Computed values

SevenNet-0 (machine-learned potential) gives AuGaSn2O6 [R3] an elastic constant C44 of 10.77 GPa and a Poisson's ratio (Hill average) of 0.401.
MACE-MPA-0 (machine-learned potential) gives tetragonal RbLaAu₄O₈ [No. 82] an elastic constant C44 of 36.56 GPa, a Poisson's ratio (Hill average) of 0.333, a longitudinal speed of sound in a polycrystal of 3.852 km/s, a transverse speed of sound in a polycrystal of 1.929 km/s and an elastic Debye temperature of 260.4 K.
SevenNet-0 (machine-learned potential) predicts that trigonal HfZrMoN₃ [No. 156] has an elastic constant C44 of 10.82 GPa, a Poisson's ratio (Hill average) of 0.468, a longitudinal speed of sound in a polycrystal of 4.796 km/s, a transverse speed of sound in a polycrystal of 1.178 km/s and an elastic Debye temperature of 178.0 K.
PET-OMAD-S (machine-learned potential) gives rhombohedral Zn₆Se₅Te [No. 146] an elastic constant C44 of 22.21 GPa.